{"compound": "CaFeIn₃O₄", "space_group": "R3̄m", "method": "DFT-r2SCAN", "ΔHf [eV per atom]": -1.60}